Calculated properties

## B₂BeO₄ (Pna2₁)
PBE0 results
cell volume per atom: 7.0 Å³ per atom

## Co₆CrSiW₄ (R3̄m)
PBEsol results
ΔHf: -0.23 eV/atom

## full-Heusler AlMn₂Ti
r2SCAN results
net magnetization: 0.82 μ_B/atom

## CuMgMnPtSe4 (P-4m2)
r2SCAN results
net magnetization: 0.00 μ_B/atom